DFT results

r2SCAN meta-GGA run on Sc₅Mg₂Ir₂Au [P4/mbm, No. 127], Ir-193 Mossbauer data finished: isomer shift at Ir nuclei with respect to a metallic Ir absorber = 2.91 mm/s
r2SCAN meta-GGA run on W₂RuIr [Pmma, No. 51], Ir-193 Mossbauer data finished: isomer shift at Ir nuclei with respect to a metallic Ir absorber = 0.98 mm/s
r2SCAN meta-GGA run on Y₅Ir₂Sb [I4/mcm, No. 140], Ir-193 Mossbauer data finished: isomer shift at Ir nuclei with respect to a metallic Ir absorber = 2.29 mm/s
r2SCAN meta-GGA run on Sr₈IrIn₂ [C2/m, No. 12], Ir-193 Mossbauer data finished: isomer shift at Ir nuclei with respect to a metallic Ir absorber = 1.70 mm/s
r2SCAN meta-GGA run on Ca₃Ir₂Si₃ [Cmcm, No. 63], Ir-193 Mossbauer data finished: isomer shift at Ir nuclei with respect to a metallic Ir absorber = 1.22 mm/s
r2SCAN meta-GGA run on Sc4RuIr [P4/mmm], 193Ir Mössbauer spectrum finished: isomer shift at Ir nuclei with respect to a metallic Ir absorber = 1.80 mm/s
r2SCAN meta-GGA run on HfIrAuZn [I4̄m2, No. 119], Ir-193 Mossbauer data finished: isomer shift at Ir nuclei with respect to a metallic Ir absorber = -0.09 mm/s
r2SCAN meta-GGA run on SrMg₄Ir [Pmma, No. 51], Ir-193 Mossbauer data finished: isomer shift at Ir nuclei with respect to a metallic Ir absorber = 1.11 mm/s
r2SCAN meta-GGA run on La₃IrZn₃ [C2/m, No. 12], Ir-193 Mossbauer data finished: isomer shift at Ir nuclei with respect to a metallic Ir absorber = 1.76 mm/s
r2SCAN meta-GGA run on NiIrPt [P4/nmm, No. 129], Ir-193 Mossbauer data finished: isomer shift at Ir nuclei with respect to a metallic Ir absorber = 0.30 mm/s
r2SCAN meta-GGA run on Tm₃Ir₄Ge₁₃ [Pm3̄n, No. 223], Ir-193 Mossbauer data finished: isomer shift at Ir nuclei with respect to a metallic Ir absorber = -0.04 mm/s
r2SCAN meta-GGA run on IrAsO₄ [I4₁md, No. 109], Ir-193 Mossbauer data finished: isomer shift at Ir nuclei with respect to a metallic Ir absorber = -1.79 mm/s
r2SCAN meta-GGA run on Ta₄Rh₅Ir₄ [I4/m, No. 87], Ir-193 Mossbauer data finished: isomer shift at Ir nuclei with respect to a metallic Ir absorber = 0.56 mm/s
r2SCAN meta-GGA run on Ir₂MnGa [P4/mmm, No. 123], Ir-193 Mossbauer data finished: isomer shift at Ir nuclei with respect to a metallic Ir absorber = -0.63 mm/s
r2SCAN meta-GGA run on Rh3Ir [P4/mmm], 193Ir Mössbauer spectrum finished: isomer shift at Ir nuclei with respect to a metallic Ir absorber = 0.55 mm/s
r2SCAN+rVV10 run on IrI₂Cl [C2/m, No. 12], Ir-193 Mossbauer data finished: isomer shift at Ir nuclei with respect to a metallic Ir absorber = -1.56 mm/s
r2SCAN meta-GGA run on Sr₆RuIr₂O₁₂ [C2/m, No. 12], Ir-193 Mossbauer data finished: isomer shift at Ir nuclei with respect to a metallic Ir absorber = -1.23 mm/s
r2SCAN meta-GGA run on Ho₅Ir₄Si₁₀ [P4/mbm, No. 127], Ir-193 Mossbauer data finished: isomer shift at Ir nuclei with respect to a metallic Ir absorber = 0.54 mm/s
r2SCAN meta-GGA run on Sr4IrGa [C2/c], 193Ir Mössbauer spectrum finished: isomer shift at Ir nuclei with respect to a metallic Ir absorber = 1.81 mm/s
r2SCAN meta-GGA run on FeIrAs6 [C2/m], 193Ir Mössbauer spectrum finished: isomer shift at Ir nuclei with respect to a metallic Ir absorber = -0.03 mm/s
r2SCAN meta-GGA run on IrF4 [P212121], 193Ir Mössbauer spectrum finished: isomer shift at Ir nuclei with respect to a metallic Ir absorber = -1.96 mm/s
r2SCAN meta-GGA run on Sc2Rh5Ir [Pbam], 193Ir Mössbauer spectrum finished: isomer shift at Ir nuclei with respect to a metallic Ir absorber = 1.07 mm/s
r2SCAN meta-GGA run on HfTiCo₂Ir₂Zn₂ [P4̄m2, No. 115], Ir-193 Mossbauer data finished: isomer shift at Ir nuclei with respect to a metallic Ir absorber = 0.91 mm/s
r2SCAN meta-GGA run on SrIrAs₂ [Cmcm, No. 63], Ir-193 Mossbauer data finished: isomer shift at Ir nuclei with respect to a metallic Ir absorber = 0.00 mm/s
r2SCAN meta-GGA run on Y₂Fe₂Rh₂IrB₄ [Fmmm, No. 69], Ir-193 Mossbauer data finished: isomer shift at Ir nuclei with respect to a metallic Ir absorber = 0.76 mm/s
r2SCAN meta-GGA run on Hf₃Co₂Ir [P4/mmm, No. 123], Ir-193 Mossbauer data finished: isomer shift at Ir nuclei with respect to a metallic Ir absorber = 1.52 mm/s
r2SCAN+rVV10 run on IrSeCl [P3m1, No. 156], Ir-193 Mossbauer data finished: isomer shift at Ir nuclei with respect to a metallic Ir absorber = -0.96 mm/s
r2SCAN meta-GGA run on Hf₃NiIr₂ZnAl₂ [Amm2, No. 38], Ir-193 Mossbauer data finished: isomer shift at Ir nuclei with respect to a metallic Ir absorber = 1.84 mm/s
r2SCAN meta-GGA run on SrZrNbIr₂ [I4̄m2, No. 119], Ir-193 Mossbauer data finished: isomer shift at Ir nuclei with respect to a metallic Ir absorber = 2.77 mm/s
r2SCAN meta-GGA run on Co₃Ir [Pmmm, No. 47], Ir-193 Mossbauer data finished: isomer shift at Ir nuclei with respect to a metallic Ir absorber = 0.66 mm/s
r2SCAN meta-GGA run on IrCuZn [P3m1, No. 156], Ir-193 Mossbauer data finished: isomer shift at Ir nuclei with respect to a metallic Ir absorber = 0.05 mm/s
r2SCAN meta-GGA run on Hf₂IrZn [P2₁/m, No. 11], Ir-193 Mossbauer data finished: isomer shift at Ir nuclei with respect to a metallic Ir absorber = 2.11 mm/s